[r²SCAN on r²SCAN+rVV10 geometries] bare NiAl(110), C atom (bonded to 2 H, N and C; one of 2 alike) of intact adsorbed HNEt2, coverage 1.08 per nm² (remark: the hole is probably overscreened in this small cell): Bader charge of C (with the core hole, counting its charge) = -0.78 e, adsorbate's gain of Bader electrons with the core hole (which overstates the charge transfer) = 0.33
[r²SCAN on r²SCAN+rVV10 geometries] bare Ru(0001) slab, C atom (bonded to 3 H and N; one of 8 alike) of intact adsorbed Ta(NMe2)5, at a coverage of 0.99/nm² (remark: at best metastable, as a reacted form is lower): Bader charge of C (ground state) = 0.32 e, Bader charge of C (with the core hole, counting its charge) = -0.80 e, adsorbate's gain of Bader electrons with the core hole (which overstates the charge transfer) = 0.66, range of the initial-state C 1s shifts over the like atoms (highest less lowest) = 0.44 eV
[r²SCAN on r²SCAN+rVV10 geometries] α-cristobalite SiO2(101) with 4.9 single silanols per nm², C atom (in C8H13HfO; bonded to 3 C and Hf) of the adsorbed product of the step O-H* + Hf(MeCp)2Me(OMe) → O-Hf(MeCp)Me(OMe)* + MeCpH, coverage 0.61 per nm² (remark: the product may have lower forms): Bader charge of C (ground state) = -0.13 e, Bader charge of C (with the core hole, counting its charge) = -1.27 e, adsorbate's gain of Bader electrons with the core hole (which overstates the charge transfer) = 0.10
[r²SCAN on r²SCAN+rVV10 geometries] RuAl(110) (clean surface), C atom (bonded to 3 H and N; one of 3 alike) of intact adsorbed AlH3(NMe3), at a coverage of 1.00/nm² (remark: partly dissociated, with a bond stretched by over 18%): Bader charge of C (ground state) = 0.26 e, range of the initial-state C 1s shifts over the like atoms (highest less lowest) = 0.07 eV
[r²SCAN on r²SCAN+rVV10 geometries] bare Mo(110) slab, C atom (bonded to H and 2 C, and to 2 Mo of the surface) of intact adsorbed hexafluoroacetylacetone (enol), at a coverage of 0.89/nm²: Bader charge of C (ground state) = -0.27 e, Bader charge of C (with the core hole, counting its charge) = -1.20 e, adsorbate's gain of Bader electrons with the core hole (which overstates the charge transfer) = 0.81
[r²SCAN] alpha-Al₂O₃ (R-3c, #167), substitutional C on the Al site next to an O interstitial (C(Al)–Oᵢ), charge -1, atom: C with 3 O at 1.17 to 1.41 Å, part of the defect: Bader charge of C (ground state) = 2.14 e
[r²SCAN on r²SCAN+rVV10 geometries] amorphous HfO2 with 6.7 OH per nm², C atom (bonded to 3 H and O; one of 4 alike) of intact adsorbed Hf(OMe)4, coverage 0.84 per nm² (remark: one small patch, and a learned potential made the glass): Bader charge of C (ground state) = 0.46 e, Bader charge of C (with the core hole, counting its charge) = -0.59 e, adsorbate's gain of Bader electrons with the core hole (which overstates the charge transfer) = 0.17, range of the initial-state C 1s shifts over the like atoms (highest less lowest) = 0.41 eV
[r²SCAN on r²SCAN+rVV10 geometries] bare Co(0001) slab, C atom (in C5H5Mg; bonded to H, 2 C and Mg; one of 5 alike) of reacted MgCp2 (split into C5H5Mg (on Co) and C5H5 (on Co)), at a coverage of 1.19/nm² (remark: other products may be lower; the hole is probably overscreened in this small cell; a charge-transfer final state, so the main line may lie higher): Bader charge of C (with the core hole, counting its charge) = -1.29 e, adsorbate's gain of Bader electrons with the core hole (which overstates the charge transfer) = 0.64
[r²SCAN on r²SCAN+rVV10 geometries] Si(100)-(2×1) with the dangling bond of every dimer atom saturated by one H, C atom (in C5H13O2Si; bonded to 3 H and C) of the adsorbed product of the step Si-H* + Si(nPr)(OMe)3 → Si-Si(nPr)(OMe)2* + MeOH, at a coverage of 0.85/nm² (remark: the product may have lower forms): Bader charge of C (ground state) = -0.01 e, Bader charge of C (with the core hole, counting its charge) = -1.12 e, adsorbate's gain of Bader electrons with the core hole (which overstates the charge transfer) = 0.28
[r²SCAN on r²SCAN+rVV10 geometries] pristine β-Si₃N₄(0001), C atom (bonded to 3 H and Al) of intact adsorbed AlMe2Cl, at a coverage of 0.67/nm² (remark: the surface is metastable, as it has a lower form; at best metastable, as a reacted form is lower): Bader charge of C (ground state) = -0.80 e, Bader charge of C (with the core hole, counting its charge) = -1.42 e, adsorbate's gain of Bader electrons with the core hole (which overstates the charge transfer) = 0.15
[r²SCAN] 4H-SiC, substitutional F on the C site next to substitutional P on the C site (FC–PC), 4H phase, q = +2, C lattice site with 4 C–Si distances of 1.89 Å: Bader charge of C (one atom 3.1 Å from the defect's centre) = -2.72 e, Bader charge of C (mean over 2 atoms 3.4 Å from the defect's centre) = -2.71 e, Bader charge of Si (one atom 3.4 Å from the defect's centre) = 2.16 e, Bader charge of Si (one atom 3.7 Å from the defect's centre) = 2.65 e, Bader charge of C (one atom 3.8 Å from the defect's centre) = -2.74 e, Bader charge of C (one atom 3.9 Å from the defect's centre) = -2.74 e
[r²SCAN on r²SCAN+rVV10 geometries] Ir(111)-(2×2) with 0.25 ML of O in fcc sites, C atom (bonded to 3 F and C) of intact adsorbed CF3COOH, at a coverage of 0.98/nm² (remark: at best metastable, as a reacted form is lower; a bond of the surface opens): Bader charge of C (ground state) = 1.91 e, Bader charge of C (with the core hole, counting its charge) = 0.94 e, adsorbate's gain of Bader electrons with the core hole (which overstates the charge transfer) = 0.49